[SevenNet-l3i5+D3(BJ) (machine-learned potential)] HfZrS4 (P-3m1), neutral Hf vacancy, under +1.5% of biaxial strain in the (0001) plane, 24-atom cell, from the pure elements (remark: doubtful): defect formation energy = 7.31 eV
[PET-OMat-S (machine-learned potential)] argutite (germanium dioxide), neutral O monovacancy (V_O), germanium-rich, 24 atoms/cell: defect formation energy = 1.95 eV
[MACE-MPA-0 (machine-learned potential)] Cd5Se4Te (Cm), neutral Se vacancy (site 4 of 4), 30-atom cell, from the pure elements: defect formation energy = 2.63 eV
[rSCAN] AlCo2Nb (P4/mmm), neutral Al-on-Nb antisite (Al_Nb), 32-atom simulation cell, with respect to the elemental phases (remark: doubtful: it includes the strain energy of another functional's geometry): defect formation energy = -0.20 eV